{"formula": "B at the Σ11 (113)[11̄0] STGB in bcc Mo", "case": "one solute atom per 0.99 nm²", "xc": "DFT (r2SCAN)", "remark": "this method missed its lab check", "segregation energy at the most stable site, relative to an interstitial site in bulk Mo (negative = favorable segregation) [eV]": -3.75}
{"formula": "Si at the Σ3(111)[11̄0] symmetric tilt CTB of fcc Cu", "case": "1.51 solute atoms per nm²", "xc": "DFT (PBEsol)", "remark": "the same calculation in r2SCAN missed its lab check; the solute's site lies off the boundary plane", "energy change on moving the solute from its most stable bulk Cu site to the most stable segregation site (negative if bound) [eV]": -0.02}
{"formula": "near-interface H_i at the GaN(0001)/pseudomorphic Al₀.₂₅Ga₀.₇₅N interface", "case": "2.5 Å into the Al0.25Ga0.75N from interface 1, the Ga face, (0001), of GaN against Al0.25Ga0.75N, bonded to 1 N at charge +1, bonded to 3 Ga at charge -1", "xc": "TASK", "remark": "one site in one model; the same calculation in HSE06 missed its lab check", "E(+1/-1) − E_V, with E_V of GaN [eV]": 2.32}
{"formula": "surface-fluorinated β-Ga₂O₃(010), 11.6 F nm⁻²", "case": "ligand transfer F* + Al(C2H5)3 → C2H5* + AlF(C2H5)2, which hands C2H5 to a top Ga atom (originally bonded to 3 F and 2 O), 1.37 nm² cell", "xc": "rev-vdW-DF2//r2SCAN+rVV10", "remark": "not checked against measurements; the surface is metastable, as it has a lower form", "ΔE_r from isolated reactants to desorbed products [eV]": -1.44, "energy of the adsorbed product state with respect to the separated reactants [eV]": -2.84, "E_des of the gaseous product [eV]": 1.40}
{"formula": "shorted FeCAP made of (001)-oriented Pca21 Hf₀.₅Zr₀.₅O₂ and Mo(110) electrodes", "case": "6 cation planes thick, ordered alloy, bcc Mo strained to fit the film, abrupt single-domain model, polarization counted from cubic fluorite", "xc": "HSE06 band edges on the r2SCAN+rVV10 line-up", "remark": "this method missed its lab check; the film is so thin that its interfaces distort its middle", "electron Schottky barrier height with polarization pointing away from the interface [eV]": 1.98, "φ_Bn at the interface where P points from the film into the electrode [eV]": 1.83, "hole barrier height for polarization directed away from the interface [eV]": 3.80, "hole SBH at the interface on the head side of the polarization vector [eV]": 3.96}
{"formula": "reactant complex of the gas-phase reaction HN(CH3)2 + Si(OH)3(Si(OH)3) → SiH(OH)3 + Si(OH)3(N(CH3)2)", "case": "singlet; second reactant: a molecular model of an oxygen vacancy, which is an Si-Si bond; surface modeled: silica", "xc": "ωB97M-V//ωB97X-D3(BJ)", "remark": "not checked against measurements", "enthalpy at 298 K with respect to the infinitely separated reactants [kJ/mol]": -47.3}
{"formula": "CH₃NCH(a) → CH₃N(a) + CH(a) on the cobalt (0001) surface", "xc": "optB88-vdW//rev-vdW-DF2", "remark": "the same calculation in rev-vdW-DF2 missed its lab check; the barrier may be too low, as DFT didn't follow the whole path", "activation energy (E_a) relative to the adsorbed reactant state [eV]": 0.93}
{"formula": "Sn–Os pair (neutral atoms, isolated)", "case": "lowest electronic state found, relative to the separate atoms", "xc": "scalar-relativistic PBE0", "remark": "not checked against measurements", "interatomic potential energy U(r) at r = 0.9 Å [eV]": 463.6, "interatomic potential energy U(r) at r = 1 Å [eV]": 292.7}
{"formula": "Si(100)-(2×1) with two H atoms per dimer, one at each end", "case": "surface Si atom (bonded to 3 Si, and to Hf of the adsorbate; level with the adsorbate-free surface's top heavy atom) beside the adsorbed product of the step Si-H* + HfBr4 → Si-HfBr3* + HBr, coverage 0.85 per nm²", "xc": "r2SCAN+rVV10", "remark": "the product may have lower forms", "smallest bonded Si–Si distance [Å]": 2.37, "Si-Si bond length (max) [Å]": 2.43, "Si(surface)-Hf(adsorbate) bond distance [Å]": 2.65}
{"formula": "gas-phase dissociative electron attachment e⁻ + InH2(iPr) → InH2 + iPr⁻", "xc": "ωB97M-V//ωB97X-D3(BJ)", "remark": "not checked against measurements", "thermochemical threshold at 0 K [eV]": 2.59}
{"formula": "aluminum nitride (AlN)", "sg": "P6₃mc", "case": "wurtzite structure, under a constant hydrostatic pressure of 8 GPa, in tension along [0001], other stresses relaxed, stress and strain counted from the hydrostatic state", "xc": "DFT (r2SCAN)", "dilatation at 1% applied strain in tension [%]": 0.6, "dilatation at 2.5% applied strain in tension [%]": 1.5, "dilatation at 5% applied strain in tension [%]": 3.1, "dilatation at 7.5% applied strain in tension [%]": 4.9, "dilatation at 10% applied strain in tension [%]": 6.8, "dilatation at 12.5% applied strain in tension [%]": 8.8}
{"formula": "TiAlN2", "sg": "I41/amd", "case": "interstitial Au, an ordered alloy", "xc": "PBEsol on r2SCAN geometries", "remark": "not checked against measurements", "solution energy of Au relative to bulk Au [eV]": 11.69}